Within DFT-LDA, MgCuS2 (magnesium copper sulfide) (space group P4mm) is found to have a mean atomic volume of 19.1 Å³/atom.